Cs2Li2CuGaSe4 (space group C222) by a fit to the RPA's screening (on r²SCAN's bands) -> range-separation parameter 1.18 Å⁻¹
brannerite-type zinc metavanadate by a fit to the RPA's screening (on r²SCAN's bands) -> range-separation parameter 1.41 Å⁻¹
ordered Hf0.5Zr0.5O2 (space group P21) by a fit to the RPA's screening (on r²SCAN's bands) -> range-separation parameter 1.50 Å⁻¹
Hg3Te2Br2 (space group I213) by a fit to the RPA's screening (on r²SCAN's bands) -> range-separation parameter 1.18 Å⁻¹
In5Ga2N7 (space group P21) by a fit to the RPA's screening (on r²SCAN's bands) -> range-separation parameter 1.33 Å⁻¹
NaGaSe2 (space group I-42d) by a fit to the RPA's screening (on r²SCAN's bands) -> range-separation parameter 1.12 Å⁻¹
LiSrAs (space group P63/mmc) by a fit to the RPA's screening (on r²SCAN's bands) -> range-separation parameter 1.17 Å⁻¹
KAgHgGeS4 (space group I-4) by a fit to the RPA's screening (on r²SCAN's bands) -> range-separation parameter 1.22 Å⁻¹